Computed values

In2O3 with an amorphous structure, O atom (bonded to 4 In at 2.08 to 2.18 Å), undefected host, quenched structure no. 1; LAK on r²SCAN geometries (remark: such values missed their lab check; a learned potential made the glass); quadrupole coupling C_Q of ¹⁷O: -1.97 MHz
amorphous Al2O3 on β-Ga2O3(-201), model's 11 Al atoms bonded to five O in the amorphous Al2O3 in a stack; PBEsol on HSE06 geometries (remark: atoms' shifts narrowly missed their lab check; one small model of the interface; the glass has partly ordered; the frozen core made Al's shifts 12% off in test molecules); mean initial-state Al 2p binding-energy shift (relative to the mean line inside the amorphous Al2O3): 0.25 eV; lowest initial-state Al 2p binding-energy shift (relative to the mean line inside the amorphous Al2O3): -0.25 eV; highest initial-state Al 2p binding-energy shift (relative to the mean line inside the amorphous Al2O3): 0.61 eV
bare α-Al2O3(0001), etch step *AlF + HF(g) → *AlF-F + H (on 1 O) (HF splitting its H-F bond; once the site has reacted with 1 HF), 1.37 nm² cell; transition-state theory on r²SCAN+rVV10 (remark: not checked against measurements; a barrierless path may exist); log10 of the rate of crossing the barrier in s⁻¹ (from the gas at 1 Torr, per free site, 250 °C): 3.7; log10 of the rate of crossing the barrier in s⁻¹ (from the gas at 1 Torr, per free site, 600 °C): 2.9; log10 of the rate constant of crossing the barrier in s⁻¹ (from the adsorbed state, 25 °C): 3.6; log10 of the rate constant of crossing the barrier in s⁻¹ (from the adsorbed state, 250 °C): 7.0; log10 of the rate constant of crossing the barrier in s⁻¹ (from the adsorbed state, 600 °C): 8.9
the reaction Rh(EtCp)(chd)* → Rh(cyclo[CH2CHCHCHCHCH])(EtCp)* + H* on Rh(111), chd: 1,3-cyclohexadiene; r²SCAN+rVV10//rev-vdW-DF2 (remark: the same calculation in rev-vdW-DF2 missed its lab check; the slab's lower magnetic state isn't used); activation barrier from the adsorbed reactant: 0.81 eV; energy of the transition state relative to the gas-phase reactant: -1.10 eV
Si impurity at the bcc Mo Σ7 (321)[-111] symmetric tilt GB, solute concentration at the boundary of 1 atom/0.93 nm²; DFT (PBEsol) (remark: only its sign in r2SCAN was checked against measurements); Rice-Wang change in the work of separation per solute atom (negative if embrittling) (solute at its most stable site on either fracture surface): -0.48 eV
S1 Sn3 Zr5 [P63/mcm, #193], r2SCAN lattice parameters and atomic positions; PBEsol + Boltzmann transport with a constant relaxation time (remark: the same calculation in r2SCAN missed its lab check on Hall coefficients for a constant mean free path; a component's sign depends on the scattering that is assumed; so anisotropic that a polycrystal's value can lie far from the mean); ordinary weak-field Hall coefficient at 295 K (negative if electron-like) (field along a): 4.62 ×10⁻¹⁰ m³/C; ordinary weak-field Hall coefficient at 295 K (negative if electron-like) (field along c): 0.602 ×10⁻¹⁰ m³/C; ordinary weak-field Hall coefficient at 295 K (negative if electron-like) (averaged over directions): 3.28 ×10⁻¹⁰ m³/C
reaction Pt(CH3)3(Cp)* + H* → Pt(CH3)2(Cp)* + CH4* on Si-terminated PtSi(011) (axes b < a < c); harmonic transition-state theory on rev-vdW-DF2 (remark: this method missed its lab check on barriers); log10 of the forward rate constant in s⁻¹ (200 °C, per site at unit coverages): 2.2; log10 of the forward rate constant in s⁻¹ (300 °C, per site at unit coverages): 3.9; log10 of the forward rate constant in s⁻¹ (400 °C, per site at unit coverages): 5.2; log10 of the backward rate constant in s⁻¹ (300 °C, per site at unit coverages): -13.5
amorphous gallium zinc oxide with an atomic Ga:Zn ratio of 2:1, O atom (bonded to 3 Ga at 1.84 to 1.88 Å), undefected host, quenched structure no. 2; r²SCAN with semicore states (remark: such values missed their lab check; a learned potential made the glass); quadrupole coupling C_Q of ¹⁷O: 5.79 MHz
silicon, substitutional Pd atom, q = -1, S = 1/2, approximately C1 symmetry; PBEsol on HSE06 geometries (remark: not the lowest state that a search found; the ground state is unsure); net spin on all the Pd atoms: 0.14 electrons; net spin on all the Si atoms: 0.86 electrons
amorphous SiO2 with 2.1 OSiMe3 and 2.1 OH per nm², O atom (in CH2O2; bonded to C, and to Si of the surface) of reacted HCOOH (turned into C2H5O2 (with CH3 from the slab, on Si)), adsorbate coverage of 0.69 per nm²; r²SCAN ΔSCF on r²SCAN+rVV10 geometries (remark: not checked against measurements; one small patch, and a learned potential made the glass; the surface is metastable, as it has a lower form; other products may be lower); core-level O 1s binding-energy shift (relative to O bonded to C in gaseous HCOOH): -2.23 eV; initial-state part of the O 1s shift (relative to O bonded to C in gaseous HCOOH): -0.76 eV; final-state (screening) part of the O 1s shift (relative to O bonded to C in gaseous HCOOH): -1.47 eV
4H-silicon carbide, Mg substituting for Si, at the k site of Si, total magnetic moment 2 μ_B for q = 0 and 1 μ_B for q = -1; DFT (r2SCAN); mass-weighted displacement ΔQ between the charge states (0/-1): 0.66 amu^½ Å; largest displacement of an atom between the charge states (0/-1): 0.05 Å
amorphous InGaZnO4 with a low mass density of 4.75 g cm⁻³, O atom (bonded to 2 In and 1 Zn; 3.98 Å from the defect) at an O vacancy (charge +2; the missing O was bonded to 2 In, 1 Ga and 1 Zn; nearest metals Ga at 2.1 Å, In at 2.2 Å, In at 2.7 Å, Zn at 2.9 Å and Ga at 3.1 Å); HSE06 on r²SCAN geometries (remark: such values missed their lab check; a learned potential made the glass; includes a lasting rearrangement of the glass); quadrupole coupling C_Q of ¹⁷O: 5.33 MHz
an isolated pair of neutral Fe and Hg atoms, lowest electronic state found; scalar-relativistic r²SCAN; highest occupied orbital energy (1.4 Å apart): -3.61 eV; highest occupied orbital energy (1.5 Å apart): -3.61 eV; highest occupied orbital energy (1.6 Å apart): -3.82 eV; highest occupied orbital energy (1.8 Å apart): -3.93 eV; highest occupied orbital energy (2 Å apart): -3.82 eV; highest occupied orbital energy (2.2 Å apart): -3.66 eV
carbon [Fd-3m, #227], substitutional Cl atom, charge 0, spin 3/2, about C2v symmetry, nucleus: C with 3 C at 1.48 to 1.49 Å and 1 Cl at 2.05 Å, with the most spin, mean of 2 alike; PBEsol on HSE06 geometries (remark: the ground state is unsure); isotropic ¹³C hyperfine coupling a: 38.5 MHz; axial ¹³C hyperfine coupling b (A∥ = a + 2b): 21.3 MHz; net spin on the atom (in its Voronoi cell): 0.514 electrons
electron-induced loss of a singly charged hydrogen cation from gas-phase FeH(CO) leaving neutral Fe(CO) and 2 free electrons; CCSD(T)//ωB97X-D3(BJ) (remark: not checked against measurements; a ground state's spin is unsure); thermochemical threshold energy at 0 K: 16.83 eV
Ni2 P1 Sn1 [Pnma, #62], structure optimized with r2SCAN, axes chosen so that a > c > b; r²SCAN with spin–orbit coupling + Boltzmann transport with a constant mean free path (remark: the same calculation in r2SCAN missed its lab check; so anisotropic that a polycrystal's value can lie far from the mean); ordinary weak-field Hall coefficient at 295 K (negative if electron-like) (field along a): 4.06 ×10⁻¹⁰ m³/C; ordinary weak-field Hall coefficient at 295 K (negative if electron-like) (field along b): -1.04 ×10⁻¹⁰ m³/C; ordinary weak-field Hall coefficient at 295 K (negative if electron-like) (field along c): 1.42 ×10⁻¹⁰ m³/C; ordinary weak-field Hall coefficient at 295 K (negative if electron-like) (averaged over directions): 1.48 ×10⁻¹⁰ m³/C